compound & symmetry & case & method & atomic volume [Å³ per atom] \\
\hline
Ca15Mg(SeO3)16 & P1 & - & r²SCANh & 14.0 \\
AlGa₇Zn₂Ir₄Co₆ & C2/m, #12 & - & PBEsol & 12.4 \\
AgAuIn2S4 & I-42m & - & r²SCAN+rVV10 & 24.0 \\
Ta₃La₃N₈ & P2₁/c, #14 & - & r2SCAN & 14.1 \\
MoTi₄B₂HTe & I4/mcm, #140 & - & r2SCAN & 12.6 \\
ordered Ti₃In₀.₅Ga₀.₅ & Pm-3, #200 & - & r2SCAN & 17.2 \\
ordered In₀.₅Al₀.₅N & Pna2₁, #33 & - & r²SCAN+rVV10 & 12.6 \\
Pt₈Ba₂Rb & Cm, #8 & - & r2SCAN & 20.4 \\
Li2ScMg15Ge9 & F222 & - & r2SCAN & 21.4 \\
Ti₃₆ScSi₁₇N₁₈ & P-6m2, #187 & - & r2SCAN & 12.3 \\
Ba6SrCuSn8O24 & Amm2 & - & PBEsol & 13.9 \\
tungsten pentoxide & P-1, #2 & - & r2SCAN & 11.6 \\
Mn₆Sr₅NaO₁₈ & P6₃/mcm, #193 & - & r2SCAN & 11.5 \\
IrGa₃Mg₂O₈ & R-3m, #166 & - & r2SCAN & 10.7 \\
Mg₃Cu₄TeO₈ & C2/m, #12 & - & HSE06 & 12.0 \\
FeScSi & Pnma, #62 & spin-restricted & r2SCAN & 14.5 \\
CrSiTeO₈ & C222₁, #20 & - & r²SCANh & 15.9 \\
ZnCu₂SiO₄ & I-42d, #122 & - & HSE06 & 13.1 \\
AgNdCl₄ & P4/nbm, #125 & - & r²SCAN+rVV10 & 25.0 \\
AlMn₄Cu₇YbGe₃Se₁₆ & P1, #1 & - & HSE06 & 23.6 \\
Cd₂GeSiAsP₃ & P1, #1 & - & r2SCAN & 22.5 \\
Ta₄Hf₄YN₁₀ & P2/m, #10 & - & r2SCAN & 12.0 \\
SnIn₂CdN₄ & I-42m, #121 & - & r²SCAN+rVV10 & 15.5 \\
RhBaSi & P4/nmm, #129 & - & r2SCAN & 28.2 \\
Zn₂Ir₄NiMg & Pmn2₁, #31 & - & r2SCAN & 13.7 \\
Zn₈Ta₇O₂₈P & Pm, #6 & - & r²SCANh & 13.1 \\
VMnLuO₄ & P4₁22, #91 & - & r2SCAN & 12.2 \\
Pm2Zr2O7 & P21 & - & r2SCAN & 13.7 \\
BiK₂F₇ & P2₁/c, #14 & - & HSE06 & 17.0 \\
BaRuO4 & I41/a & - & r2SCAN & 16.7 \\
CaRhAs & Pnma & - & r2SCAN & 18.7 \\
NbCuSe₂ & Pnma, #62 & spin-restricted & r²SCAN+rVV10 & 18.8 \\